B4 ZnO, Fe interstitial defect, charge +3, 5 unpaired electrons, no free-carrier scattering, 1e20 defects/cm³, averaged over directions
functional: HSE06 (partly with r2SCAN force constants) + T-matrix and Boltzmann transport
remark: the same calculation in r2SCAN missed its lab check on dopants that give free carriers; the defect's scattering is probably a little low; leaves out scattering by the defect's spin or reorientation
lattice thermal conductivity at 200 K: 29.8 W/(m K)
lattice thermal conductivity at 400 K: 17.8 W/(m K)
lattice thermal conductivity at 600 K: 12.8 W/(m K)